Calculated properties

[DFT (PBEsol)] ordered Ta0.5Nb0.5ZrO4 [P-4m2, no. 115], at 7.5 GPa: change in volume = -3.407 %
[DFT (PBE)] TaNb2VN4 [R3m, no. 160], at 3 GPa: change in volume = -0.939 %
[DFT (PBEsol)] SmNiFeSn2 [I-4m2, no. 119], at 4 GPa: change in volume = -4.258 %
[DFT (PBE)] ZnNb2Se6 [P42/mnm], at 4 GPa: change in volume = -5.045 %